Computed values

- bare TiN(100) versus amorphous SiO₂ with 4.1 OH per nm², initial uptake of tris(cyclopentadienyl)lanthanum with no inhibitor, precursor pressure at the surface 10 Pa: transition-state theory on rev-vdW-DF2//r²SCAN+rVV10 (no better than guessing on published processes) (remark: this method missed its lab check on sticking probabilities; first steps on ideal surfaces, not a film's selectivity; one patch of a glass that a learned potential made; the limits are for a further step that takes 1 s or no time; the slab has a lower form; this approach missed its lab check on selectivity; uptake on TiN(100) may be too high) lower limit of lg(r_TiN(100)/r_SiO₂) at 150 °C -6.3, lower limit of lg(r_TiN(100)/r_SiO₂) at 250 °C -6.0, lower limit of lg(r_TiN(100)/r_SiO₂) at 350 °C -5.7, upper limit of the base-10 logarithm of the uptake rate on TiN(100) relative to SiO₂ at 150 °C 0.0, upper limit of the base-10 logarithm of the uptake rate on TiN(100) relative to SiO₂ at 250 °C -0.1, upper limit of the base-10 logarithm of the uptake rate on TiN(100) relative to SiO₂ at 350 °C -0.3